DFT results

1. a C dangling bond (backed by three Si) with added OH near the interface of SiO2 on the polar faces of 4H-SiC, 0.9 Å into the 4H-SiC from interface 2, the C face, (000-1), of 4H-SiC against SiO2: TASK (remark: one site in one model; shallow levels aren't counted; a lower structure may be missing) energetically favored charge state across the whole 4H-SiC bandgap 0.00 e